First-principles data

According to r²SCAN, Ta₃CN₂ (010) in Amm2, #38 (4.5 Å film) has a mean NN distance of 2.003 Å, a film thickness (nucleus to nucleus) of 3.533 Å and a shortest nearest-neighbor distance of 1.980 Å.
At the HSE06 level, an ultrathin sheet of SnGeCr₄Si₂Se₁₂ shows a largest local spin magnetic moment μ_spin of 3.282 Bohr magnetons.
According to GGA-PBEsol, In₂Ga₂S₃Se in Pm, #6 (remark: doubtful) has a m_h* (harmonic average over directions) of 0.557 m₀.
At the GGA-PBE level, Zr₃Ru₃VSi₂ (101̄0) in P6̄2m, #189 (5.7 Å film) shows a mean NN distance of 2.589 Å, a film thickness (nucleus to nucleus) of 4.582 Å and a shortest nearest-neighbor distance of 2.497 Å.
According to GGA-PBE, SiSn (001) in Pmma, #51 (18.1 Å film, hydrogen-capped) (remark: doubtful: it includes the strain energy of another functional's geometry) has an E_surf with the bulk solid and H₂ molecules as reference states of 0.708 J/m^2.
At the rSCAN level, Ta₂Nb₃Mo in P3̄m1, #164 (remark: doubtful: it includes the strain energy of another functional's geometry) shows a formation energy of -0.03 eV atom⁻¹.
According to Stillinger-Weber (force field), Zn2SeTe in P3m1 has a cell volume per atom of 25.6 Å^3/atom.
At the vdW-DF level, Mn₈Ru₄Si₃Ge in P4̄3m, #215 (remark: doubtful: it includes the strain energy of another functional's geometry) shows a formation energy of -0.19 eV atom⁻¹.